When the initial uptake of bis(tert-butylimido)bis(dimethylamido)molybdenum after the inhibitor 3-hexyne (100 Pa; a full layer wherever it stays) on bare TiN(100) vs. a-SiO2, σ(OH) = 4.1 nm⁻² (precursor at 10 Pa) is calculated with transition-state theory on r2SCAN+rVV10 (no better than guessing on published processes) (remark: this method missed its lab check on sticking probabilities; first steps on ideal surfaces, not a film's selectivity; one patch of a glass that a learned potential made; the limits are for a further step that takes 1 s or no time; the slab has a lower form; this approach missed its lab check on selectivity; uptake on SiO2 may be too high; uptake on TiN(100) is rough), the lower-bound log₁₀ uptake-rate ratio, TiN(100)/SiO2, at 250 °C is -26.3, the lower-bound log₁₀ uptake-rate ratio, TiN(100)/SiO2, at 350 °C is -25.7, the upper estimate of the log10 relative uptake rate, TiN (100) versus SiO2, at 250 °C is -25.3 and the upper estimate of the log10 relative uptake rate, TiN (100) versus SiO2, at 350 °C is -23.0.